Computed values

| Compound | Symmetry | System | Functional | Remark | ΔHf [eV per atom] | experiment |
|---|---|---|---|---|---|---|
| YScNi₂Zn | Imm2, no. 44 | - | PBEsol | - | -0.47 | - |
| bismuthinite (Bi₂S₃) | - | - | PBEsol+D3(BJ) | doubtful: it includes the strain energy of another functional's geometry | -0.56 | formation enthalpy -143.1 kJ/mol (orthorhombic, 298 K) |
| V₃Ga₂C | P4₁32, no. 213 | - | PBEsol | - | -0.46 | - |
| NaAgCdSe2 | P3m1 | - | PBEsol | - | -0.57 | - |
| SrCa2In2Ge | Cmcm | - | PBEsol | - | -0.52 | - |
| SnMoSe₄ | Cm, no. 8 | 2D slab, 1 monolayer | r²SCAN+rVV10 | - | -0.22 | - |
| AuAgSn₂ | P2₁/m, no. 11 | - | vdW-DF | doubtful: it includes the strain energy of another functional's geometry | 0.10 | - |
| Cs2K2ZnSb2 | R-3m | - | LDA | - | -0.46 | - |
| NbCoGe | P63mc | - | MACE-MPA-0 (machine-learned potential) | - | -0.41 | - |
| Ga₄P₂SbAs | Pm, no. 6 | - | MACE-MPA-0 (machine-learned potential) | - | -0.32 | - |
| YHSe₂ | P2₁/m, no. 11 | 2D slab, 1 monolayer | r²SCAN+D3(BJ) | - | -1.32 | - |
| BaCaCdAsBi | Cmc2₁, no. 36 | - | SCAN+rVV10 | doubtful: it includes the strain energy of another functional's geometry | -1.00 | - |
| Hf₂VS₄Se₂ | C2/m, no. 12 | - | r²SCAN+rVV10 | doubtful: it includes the strain energy of another functional's geometry | -1.47 | - |
| ordered ScSi₀.₂₅Ge₀.₇₅ | Cm, no. 8 | - | MACE-MPA-0 (machine-learned potential) | - | -0.83 | - |
| CsRbKCdF₅ | Imm2, no. 44 | - | r2SCAN | - | -2.81 | - |
| ScGeTe₄ | Cmc2₁, no. 36 | 2D slab, 1 monolayer | rev-vdW-DF2 | - | -0.41 | - |